DFT results

rev-vdW-DF2 predicts that the band of the C-C stretch of CH3 bonded to C (mixed with the N-C stretch of CH2 bonded to C and N; the lower in wavenumber of 2 such; one mode per cell) at the reacting site after the step (O)2Hf(NEtMe)2* + H2O → (O)2Hf(NEtMe)(OH)* + HNEtMe (earlier: Hf(NEtMe)4 binds at O-H and loses NEtMe as HNEtMe, then the grafted group loses NEtMe as HNEtMe to another O-H) on amorphous SiO2 with 4.1 OH per nm² (1.5 nm² cell) (remark: one small patch, and a learned potential made the glass; the product may have lower forms) has a mean length of the stretching bonds of 1.529 Å.